Within DFT-r2SCAN, the wurtzite boron nitride (10-10) surface (d_slab = 4.4 Å) is found to have an ionization potential (IP) of 5.9 eV.
Within DFT-r2SCAN, the KAgBr2 (10-10) surface [P-3m1, trigonal] (d_slab = 3.7 Å) is found to have an ionization potential (IP) of 5.6 eV.